According to DFT-r2SCAN, the tetragonal Y₂Tl₃(100) surface in No. 83 has an E_surf of 0.83 J m-2.
According to DFT-r2SCAN, the rhombohedral Y₄As₃(011̄5) surface in No. 166 has an E_surf of 0.85 J m-2.
At the r2SCAN+U level, the trigonal Ni₄V₂O₉(101̄4) surface in No. 165 shows an E_surf of 0.97 J m-2.
According to DFT-r2SCAN, the cubic MgTe(100) surface in No. 216 has an E_surf of 0.55 J m-2.
According to DFT-r2SCAN, the orthorhombic Ag₂CdSiS₄(010) surface in No. 31 has an E_surf of 0.22 J m-2.
At the DFT-r2SCAN level, the monoclinic Nb₂V₂C₃(101) surface in No. 12 shows an E_surf of 2.28 J m-2.
At the DFT-r2SCAN level, the monoclinic Fe₁₃Ge₂(601̄) surface in No. 12 shows an E_surf of 2.18 J m-2.
At the DFT-r2SCAN level, the V₂SnC MAX phase(101̄0) surface (remark: perhaps lowered by a distortion) shows an E_surf of 1.50 J m-2.
According to DFT-r2SCAN, the orthorhombic K₂BeSe₂(130) surface in No. 72 has an E_surf of 0.26 J m-2.
According to r2SCAN+rVV10, the tetragonal MgAl₂SnAs₄(110) surface in No. 121 has an E_surf of 0.86 J m-2.
At the r2SCAN+rVV10 level, the monoclinic NaAsS₂(010) surface in No. 14 shows an E_surf of 0.23 J m-2.
At the r2SCAN+rVV10 level, the monoclinic LaMoO₄(010) surface in No. 15 shows an E_surf of 0.90 J m-2.